Task: estimate the PBEsol result for TlBr [Pm-3m, no. 221] (same cell size and shape as TlCl) (remark: doubtful).
Answer: one-third of the trace of the high-frequency dielectric tensor 7.810 and static refractive index n(0) averaged over directions 2.795
In the lab, unstrained TlBr (CsCl type, Pm-3m) shows an electronic permittivity of 5.41. In the lab, unstrained TlBr (cubic, Pm-3m) shows a refractive index of 2.418 (at 589 nm).

Q: What does LDA give for a two-dimensional (2D) nanosheet of InBiSTe2 (remark: doubtful)?
A: The electron affinity χ is 5.69 eV.

Task: estimate the revTPSS result for CrZrCN [P4/mmm, no. 123] (remark: not the ground state).
Answer: magnetization M 0.67 μB/atom

Task: estimate the PBEsol result for Ag2Ga2SeTe3 [Pmm2, no. 25] (4.5 GPa).
Answer: DOS near E_F (about ±0.2 eV) 0.421 states/eV per atom